When TaMoVCrC2 (P4mm) is calculated with HSEsol, the density of states within about 0.2 eV of the Fermi level is 0.404 states/eV per atom, the shear modulus (Hill average) is 194.1 GPa, the Young's modulus (Hill average) is 481.8 GPa, the elastic constant C11 is 560.4 GPa, the elastic constant C12 is 241.1 GPa and the elastic constant C13 is 153.2 GPa.